Q: What does rev-vdW-DF2 give for atomic oxygen incorporated interstitially just below the Al-terminated (001) facet of θ-CuAl$_2$ (weakest-bound O at 5.5 atoms/nm² (4/cell), most stable site at 2.15–4.3 Å depth, others still adsorbed)?
A: The maximum host displacement Δr$_{max}$ due to all O atoms in the cell is 0.66 Å and the energy needed to deform the host lattice to accommodate all O atoms in the cell is 0.88 eV.

Task: estimate the ωB97M-V//ωB97X-D3(BJ) result for the gas-phase dissociative ionization e⁻ + NHBr2 → NBr2⁺ + H + 2 e⁻ (remark: not checked against measurements).
Answer: thermochemical reaction threshold ΔE(0 K) 13.12 eV

Task: estimate the r²SCAN-D4/SMD//B3LYP-D4 result for HF + In(OH)$_2$(OInF$_2$(H$_2$O))(H$_2$O) = InF$_3$(H$_2$O) + In(OH)$_3$(H$_2$O) (aqueous, left to right) (1 mol dm⁻³ in pure water, undissociated forms, no explicit solvent) (remark: checked against only a few measurements; the continuum hydrates HF too weakly).
Answer: Gibbs free energy of reaction at 25 °C 9.7 kJ/mol

Q: What does optB88-vdW//rev-vdW-DF2 give for the reaction 6 RuSi(s) + Ru3(CO)12(g) → 6 SiO2(s) + 9 Ru(s) + 12 C(s) (remark: this method missed its lab check, putting depositions too far uphill)?
A: The reaction energy without zero-point or thermal corrections is -29.48 eV, the reaction free energy at 200 °C with each gas at 1 bar is -25.96 eV, the reaction free energy at 300 °C with each gas at 1 bar is -25.29 eV and the reaction free energy at 400 °C with each gas at 1 bar is -24.59 eV.

Task: estimate the rev-vdW-DF2 result for CH3CH2OH adsorbed on Cu(111).
Answer: adsorption-induced change in zero-point energy 0.02 eV, total net Bader charge summed over the adsorbate atoms -0.01 e, adsorbate-induced work function change, one adsorbate per 0.9 nm² -0.81 eV and largest harmonic frequency of the adsorbed species 3571 cm^-1

Q: What does LC-ωPBE-D3(BJ)/SMD//B3LYP-D4 give for Si-O bond breaking (Ti silicate cluster: Si(OH)$_3$-OTi(OH)$_3$, etchant: HF, solvent: water) (1 M etchant, 3 more waters treated explicitly, associative channel) (remark: this method missed its lab check; the metal has fewer neighbors than in many solids, so may react far more easily than its film; the metal may hold too few waters; forms with a further bridge, which can be much lower, were left out)?
A: The free energy of activation ΔG$_{act}$ (25 °C, max. rise from reactants or any prior minimum) is 50.4 kJ/mol and the common logarithm of the transition-state theory (TST) rate per bond per second in 1 molar etchant at 25 °C is 4.0.

Q: What does DD-RSH-CAM give for a ruthenium atom occupying a gallium lattice site in GaAs (remark: unreliable, as a larger cell changes the relaxation energy greatly)?
A: The average phonon energy ⟨ħω⟩ for electron trapping at a defect of charge +1 is 22 meV.

Q: What does harmonic transition-state theory on rev-vdW-DF2 give for the decomposition of adsorbed Ti(CH3CH(CH2)CH3)I3 into adsorbed TiI3 and adsorbed CH3CH(CH2)CH3 on the Al-terminated (110) surface of Al3Ti (remark: this method missed its lab check on barriers; the program warned about an electronic state)?
A: The log10 of the forward rate constant in s⁻¹ at 200 °C is 8.4, the log10 of the forward rate constant in s⁻¹ at 300 °C is 9.2, the log10 of the forward rate constant in s⁻¹ at 400 °C is 9.7 and the log10(k$_{rev}$/s⁻¹) at 300 °C, per site at unit coverages is 7.3.

Q: What does HSE06-D3(BJ)//r²SCAN+rVV10 give for the reaction [C4H8O]* + Ru(tmm)(CO)3 → [C4H8O]Ru(tmm)(CO)2* + CO (Ru(tmm)(CO)3 = tricarbonyl(trimethylenemethane)ruthenium) at a full inhibitor layer of butanal (bound by butanal → C4H8O*; 0.9 per nm²) on NH$_2$/NH-terminated amorphous Si$_3$N$_4$ (4.3 NH$_2$/nm², 4.3 NH/nm²) (1.16 nm² supercell) (remark: not checked against measurements; a spectator ligand has slipped on or left its metal; its edge-sharing tetrahedra may be unusually reactive; one patch of a glass that a learned potential made; the slab has a lower form)?
A: The TS energy relative to separated reactants is 2.18 eV, the reaction barrier from the adsorbed state is 3.00 eV, the reaction energy before product desorption, relative to the separated reactants is 2.02 eV and the overall energy change of reaction from isolated reactants to isolated products is 2.02 eV.

Task: estimate the harmonic transition-state theory on rev-vdW-DF2 result for Si$_2$H$_6$(ads) → 2 SiH$_3$(ads) on Mo$_5$Si$_3$(110) with Si termination (remark: this method missed its lab check on barriers; it probably has a faster way to split; a reactant or product has no intact minimum).
Answer: log10(k$_{rev}$/s⁻¹) at 300 °C, per site at unit coverages -2.3

Q: What does rev-vdW-DF2 give for decomposition of adsorbed CNC(CH2)NC to adsorbed CH2CNC and adsorbed CN on the Ni(111) surface (remark: this method missed its lab check)?
A: The forward activation barrier from the adsorbed reactant is 1.44 eV.

Q: What does r²SCAN molecular dynamics give for one impact of a neutral 25 eV Ar atom on F-passivated 2×1 Si(100) surface with each dimer atom capped by a single F (incident along the normal, aimed at a point 0.1 Å from the highest atom, which is F, on a line that passes 0.11 Å from F 1.5 Å above the top and 0.60 Å from Si at the top, slab at 0 K) (remark: not checked against measurements; one trajectory, not a mean)?
A: The kinetic energy of the scattered Ar is 1.18 eV, the final-to-initial energy ratio of scattered Ar is 4.7 %, the exit angle of the scattered Ar from the surface normal is 35 deg and the change in flight direction of the Ar projectile on reflection is 145 deg.

Q: What does RPBE//rev-vdW-DF2 give for SiH$_2$Cl$_2$(ads) → SiH$_2$Cl(ads) + Cl(ads) on TiSi$_2$(111) (C54 phase, Si termination, Br precoverage 8.8 nm⁻²) (surface cell area 1.36 nm²) (remark: the surface itself rearranges; the layer rearranges into a lower form than its reference; the layer has a lower arrangement that the search missed; counts from the reactant's rearranged layer; the top may be too high, as its layer is in a higher form than the reactant's; the search may have missed a lower arrangement of the layer; may include a further rebuilding of the surface; the layer is metastable; only an estimate, as no saddle converged; the reactant is unbound in this method, so this means little)?
A: The forward activation barrier from the adsorbed reactant is 3.99 eV.

Task: estimate the ωB97M-V//ωB97X-D3(BJ) result for gaseous PMe2(SMe) (name: (methanethiolato)dimethylphosphine) (remark: not checked against measurements).
Answer: vertical ionization energy 8.49 eV and ionization energy (adiabatic) 7.74 eV

Q: What does HSE06 on r²SCAN geometries give for an In atom (bonded to 6 O at 2.11 to 2.61 Å) in InGaZnO$_4$ (amorphous, low density, 4.75 g/cm³) (sample 8, generated by quenching, no defect introduced) (remark: such values missed their lab check, which had only other elements; a learned potential made the glass)?
A: The C_Q(¹¹⁵In) is 302 MHz.

Q: What does HSE06 hybrid DFT give for a molybdenum atom occupying a hafnium lattice site in monoclinic HfO$_2$ [P2$_1$/c] (charge -2, spin 1, about C1 symmetry, nucleus: Hf with 7 O at 2.03 to 2.25 Å, 3.16 Å from the atom with the most spin) (remark: hardly checked against measurements for such a metal; this charge is never the stable one; the isotropic part lacks core polarization)?
A: The hafnium-177 hyperfine interaction tensor eigenvalue closest to zero is 11.1 MHz, the ¹⁷⁷Hf principal hyperfine coupling constant (middle by magnitude) is 11.3 MHz and the hafnium-177 hyperfine interaction tensor eigenvalue farthest from zero is 11.9 MHz.

Task: estimate the r2SCAN meta-GGA result for Si at the coincidence interface of Cu(111) with Ta-terminated trigonal Ta2N(0001) (one solute atom per 0.72 nm², matched at 13:9 surface cells, rotated by 13.9°, Ta2N strained by -1.2% and -1.2%) (remark: this method missed its lab check; an idealized interface, with no sites tried inside the Ta2N; the conductor would break within itself first).
Answer: ΔW$_{sep}$ per solute atom (Rice-Wang), solute on the Cu fracture surface, negative for embrittlement 0.03 eV and ΔW$_{sep}$ (solute on the Cu fracture surface) 0.01 J m-2

Q: What does r²SCAN+rVV10 give for a surface O atom (bonded to Si, and to Zr of the adsorbate; 0.1 Å above the adsorbate-free surface's top heavy atom) beside reacted Zr(NMe2)4 (turned into C8H26N4Zr (with H2 from the slab, on O)) on 4H-SiC(0001) with a monolayer of OH (one on each top Si site) (at a coverage of 1.02/nm²) (remark: an idealized termination; other products may be lower)?
A: The d_O-Si is 1.63 Å and the oxygen–zirconium bond distance to the adsorbate is 2.06 Å.

Task: estimate the PBE0-D3(BJ) result for the gas-phase reaction Al2(CH3CH2CH2CH2)2(CH3)4 → 2 Al(CH3CH2CH2CH2)(CH3)2 (remark: not checked against measurements).
Answer: dissociation enthalpy ΔH$_{diss}$ at 298 K 89.9 kJ/mol and ΔrS at 298 K, 1 bar 208 J/(mol K)

Q: What does scalar-relativistic r²SCAN give for a single gas-phase pair of neutral Ne and S atoms (lowest state identified, negative values mean the sulfur end is negative)?
A: The dipole moment with the atoms 0.35 Å apart is 1.28 D, the dipole moment with the atoms 0.4 Å apart is -0.42 D, the dipole moment with the atoms 0.45 Å apart is -0.27 D, the dipole moment with the atoms 0.5 Å apart is -1.53 D, the dipole moment with the atoms 0.6 Å apart is -4.23 D and the dipole moment with the atoms 0.7 Å apart is -4.91 D.

Task: estimate the scalar-relativistic r²SCAN result for a single gas-phase pair of neutral Li and I atoms (most stable electronic state found within the spin-unrestricted approach) (remark: spin-contaminated, so the true ground state's may differ).
Answer: 2M_S at R = 0.15 Å 0.00

Q: What does ωB97X-D3(BJ) give for gaseous SnOBr2⁺ (doublet, cation of: dibromooxotin)?
A: The harmonic vibrational wavenumber (mode 1 of 6, in increasing order) is 69 cm^-1, the harmonic vibrational wavenumber (mode 2 of 6, in increasing order) is 109 cm^-1, the harmonic vibrational wavenumber (mode 3 of 6, in increasing order) is 118 cm^-1, the harmonic vibrational wavenumber (mode 4 of 6, in increasing order) is 280 cm^-1, the harmonic vibrational wavenumber (mode 5 of 6, in increasing order) is 358 cm^-1 and the harmonic vibrational wavenumber (mode 6 of 6, in increasing order) is 680 cm^-1.

Q: What does rev-vdW-DF2 give for the CH$_3$C(CH$_2$)C(CH$_2$)CH$_2$ adsorbate on Ru(10-15)?
A: The total net Bader charge summed over the adsorbate atoms is -0.52 e, the adsorbate-induced work function change, one adsorbate per 1.35 nm² is -0.49 eV and the largest harmonic frequency of the adsorbed species is 3059 cm^-1.

Task: estimate the r2SCAN meta-GGA result for hydrogen interstitial (H_i) in amorphous In-Zn oxide with In:Zn = 5:1 (E$_F$ at CBM, ½H$_2$ as reference state, 174-atom structure no. 5) (remark: a learned potential made the glass; not checked against measurements; the trap may ionise in a larger cell; includes a lasting rearrangement of the glass).
Answer: ΔE$_f$ of OH adjacent to two trapped electrons at its lowest-energy site (q = -1) 0.09 eV